First-principles data

Calculations on a surface Ni atom (bonded to H and 4 Si, and to B of the adsorbate; 0.2 Å above the adsorbate-free surface's top heavy atom) beside reacted B2H6 (split into B2H5 (on Ni and Si) and H (on Si)) on bare NiSi(010), in the setting Pnma, whose b is the shortest axis (coverage 0.89 per nm²) with r²SCAN ΔSCF on r²SCAN+rVV10 geometries (remark: its lab check passed, but had no case like this; the thin slab distorts; the surface is metastable, as it has a lower form; other products may be lower) yield a Ni 2p3/2 CLS relative to the substrate component of -0.66 eV, an initial-state component of the Ni 2p3/2 binding energy shift with respect to the substrate line of -0.73 eV and a final-state relaxation term in BE(Ni 2p3/2) − BE(substrate Ni 2p3/2) of 0.07 eV.